{"compound": "CdGeN₂ (cadmium germanium nitride)", "space_group": "P3m1, No. 156", "system": "biaxial ε∥ = +3%, (0001) plane", "method": "PBE", "N(E) within ~0.2 eV of EF [states/eV per atom]": 0.166, "mean Fermi velocity ⟨vF⟩ [10⁵ m/s]": 1.769, "E_strain [meV atom⁻¹]": 14.19, "⟨σ∥⟩ (tension positive) [GPa]": 5.477}
{"compound": "AlGa₂LuS₆", "space_group": "R3, No. 146", "method": "revPBE+D3(BJ)", "directionally averaged hole effective mass (harmonic mean) [m0]": 1.232}
{"compound": "MoGe", "space_group": "P2₁3, No. 198", "method": "PET-OMat-S (machine-learned potential)", "average volume per atom [A^3/atom]": 15.6}
{"compound": "Zr₂SrBaS₆", "space_group": "P6̄m2, No. 187", "system": "under 2 GPa pressure", "method": "PBEsol", "unit cell dimension a [Å]": 6.619, "lattice constant c [Å]": 6.056, "crystallographic density Dx [g/cm3]": 4.334, "average distance from each atom to its closest neighbor [Å]": 2.681, "distance from sulfur to the closest atom in its first coordination shell [Å]": 2.522, "longest S bond length in the first coordination shell [Å]": 2.523}